compound & symmetry & case & method & result & expt. \\
\hline
IrPd2NiGe2 & P21/m, no. 11 & - & GGA-PBE & lattice constant a 6.402 Å; lattice constant b 3.766 Å; lattice constant c 7.436 Å & - \\
LuAu2In & Fm-3m & Mg substituting for In, 1 in 8 & r²SCAN & lattice constant a 6.861 Å; mean distance from the doped site to its 8 nearest neighbours 2.857 Å; change in volume per atom -0.361 % & - \\
niobium dioxide & I41/a, no. 88 & Sb_Nb center, substituted fraction x = 1/8 & GGA-PBEsol & lattice constant a 9.645 Å; lattice constant c 6.138 Å; mean distance from the doped site to its 6 nearest neighbours 2.187 Å; change in volume per atom 3.417 % & - \\
InAlO3 & R3m, no. 160 & N_O center (site 1 of 3), 4.76% N substitution & PBE+D3(BJ) & lattice constant a 3.262 Å; lattice constant c 18.07 Å; mean distance from the doped site to its nearest neighbour 1.906 Å; change in volume per atom 0.426 % & - \\
RuSbAs & Pmn21 & Mn substituting for Ru, under -1% of biaxial strain in the (010) plane (on the ordered crystal's own axes), 25% Mn & GGA-PBE & lattice constant a 3.092 Å; lattice constant b 6.512 Å; lattice constant c 5.693 Å; mean distance from the doped site to its 6 nearest neighbours 2.551 Å; change in volume per atom -0.251 % & - \\
VAl & P4/mmm, no. 123 & - & GGA-PBE & lattice constant a 2.673 Å; lattice constant c 4.019 Å; density 4.507 g/cm³; mean distance to the nearest neighbour 2.673 Å; shortest distance between two atoms 2.673 Å & - \\
In2SeS & - & sheet, under -1.2% of biaxial strain in its plane & GGA-PBEsol & lattice constant a 3.861 Å; height between the outermost atoms 5.311 Å & - \\
ordered Bi2S1.5Te1.5 & - & two-dimensional crystal & GGA-PBE & lattice constant a 4.230 Å; lattice constant b 7.261 Å; height between the outermost atoms 7.849 Å & - \\
LiGaSSe & Pmn21, no. 31 & - & GGA-PBEsol & lattice constant a 3.874 Å; lattice constant b 8.298 Å; lattice constant c 5.410 Å & - \\
CaHfO2F2 & R3m, no. 160 & - & GGA-PBEsol & lattice constant a 3.668 Å; lattice constant c 18.54 Å & - \\
HgZn2Sn3P6 & P-4m2 & Nb substituting for Sn (site 2 of 2), 1 in 6 & GGA-PBE & lattice constant a 4.089 Å; lattice constant c 17.22 Å; mean distance from the doped site to its 4 nearest neighbours 2.425 Å; change in volume per atom -0.992 % & - \\
InAlPSb & Pmm2, no. 25 & - & GGA-PBE & lattice constant a 4.249 Å; lattice constant b 4.325 Å; lattice constant c 6.086 Å & - \\
PdTa2S2Se4 & C2/m, no. 12 & - & PBE+D3(BJ) & lattice constant a 12.08 Å; lattice constant b 3.315 Å; lattice constant c 10.41 Å; density 7.607 g/cm³; mean distance to the nearest neighbour 2.466 Å; β of the conventional cell 117.3 ° & - \\
paramelaconite (Cu4O3) & - & - & GGA-PBE & lattice constant a 5.942 Å; lattice constant c 9.855 Å & a = 5.837, c = 9.932 Å (paramelaconite) \\
thallium tetrafluoroaluminate & P4/mmm, no. 123 & O_F center (1-fold site), 12.5% O substitution & GGA-PBEsol & lattice constant a 3.620 Å; lattice constant c 6.329 Å; mean distance from the doped site to its nearest neighbour 1.898 Å; change in volume per atom -1.662 % & - \\
PbSi5Ge6 & P3m1, no. 156 & - & GGA-PBE & lattice constant a 4.019 Å; lattice constant c 20.24 Å & - \\
TaWMo2 & P2/m & - & r²SCAN & lattice constant a 2.774 Å; lattice constant b 4.490 Å; lattice constant c 5.297 Å; β of the conventional cell 99.91 ° & - \\
ordered Hf0.75Ti0.25N & Pmmm, no. 47 & W_Hf center (site 1 of 2), substituted fraction x = 1/12 & r²SCAN & lattice constant a 3.151 Å; lattice constant b 4.443 Å; lattice constant c 6.283 Å; mean distance from the doped site to its 6 nearest neighbours 2.250 Å; change in volume per atom -0.821 % & - \\
ZrTiN2 & P-6m2 & - & r²SCAN & lattice constant a 3.069 Å; lattice constant c 5.305 Å & - \\
aluminum antimonide & F-43m, no. 216 & - & GGA-PBE & lattice constant a 6.218 Å & a = 6.136 Å (zincblende, 298 K) \\
B2AlSb3 & Cm, no. 8 & Ge_B center, substituted fraction x = 1/10 & GGA-PBEsol & lattice constant a 6.864 Å; lattice constant b 11.89 Å; lattice constant c 3.945 Å; mean distance from the doped site to its 4 nearest neighbours 2.642 Å; change in volume per atom 3.217 % & - \\
TiWAl6 & C2/m & - & GGA-PBE & lattice constant a 9.277 Å; lattice constant b 3.801 Å; lattice constant c 7.673 Å; density 5.299 g/cm³; mean distance to the nearest neighbour 2.697 Å; β of the conventional cell 114.3 ° & - \\
ordered RhSi0.5Ge0.5 & Pmc21, no. 26 & - & GGA-PBEsol & lattice constant a 3.134 Å; lattice constant b 6.439 Å; lattice constant c 5.607 Å; density 8.998 g/cm³; mean distance to the nearest neighbour 2.423 Å; shortest distance between two atoms 2.398 Å & - \\
tungsten mononitride & P63/mmc, no. 194 & - & GGA-PBEsol & lattice constant a 2.823 Å; lattice constant c 5.749 Å; density 16.55 g/cm³; mean distance to the nearest neighbour 2.173 Å; shortest distance between two atoms 2.173 Å & WN (hexagonal, P-6m2): density 15940 kg/m³ \\